| Compound | Method | Remark | Harmonic Gibbs free energy of adsorption at 10 Pa and 200 °C [eV] | Harmonic Gibbs free energy of adsorption at 10 Pa and 300 °C [eV] | Harmonic Gibbs free energy of adsorption at 10 Pa and 400 °C [eV] |
|---|---|---|---|---|---|
| Al(N(CH3)2)Cl2 adsorbed on Al/Cu-terminated η2-CuAl(001) (axes b < c < a) | rev-vdW-DF2 | this method missed its lab check on binding energies | -1.21 | -0.93 | -0.64 |
| Al(C₂H₅)Br₂ adsorbed on the ZrAl₃(110) surface, D0₂₃ structure, Al-terminated | rev-vdW-DF2 | this method missed its lab check on binding energies | -0.72 | -0.45 | -0.17 |
| CH₃C(CH₂)NH₂/NiAl(100) (Al-terminated) | r²SCAN+rVV10//rev-vdW-DF2 | the same calculation in rev-vdW-DF2 missed its lab check on binding energies | -1.35 | -1.06 | -0.76 |